DFT results

Q: What does HSE06 ΔSCF on r²SCAN geometries give for amorphous indium zinc oxide with an atomic In:Zn ratio of 1:3 (no defects introduced) (remark: such values missed their lab check; a learned potential made the glass)?
A: The change in the mean binding-energy difference O 1s less Zn 2p (relative to crystalline ZnO, highest of 7 quenched samples) is -0.41 eV and the scatter (1σ) of the change in the mean binding-energy difference O 1s less Zn 2p (over 7 quenched samples) is 0.05 eV.

Q: What does LAK ΔSCF on r²SCAN geometries give for amorphous indium zinc oxide with an atomic In:Zn ratio of 5:1 (no defects introduced) (remark: such values missed their lab check; a learned potential made the glass)?
A: The change in the mean binding-energy difference O 1s less Zn 2p (relative to crystalline ZnO, highest of 7 quenched samples) is -0.35 eV and the scatter (1σ) of the change in the mean binding-energy difference O 1s less Zn 2p (over 7 quenched samples) is 0.08 eV.